crystal, space group, functional, theoretical band gap energy Eg from DD-RSH-CAM [eV]
Rb2HfS3, Pnma, DD-RSH-CAM, 4.07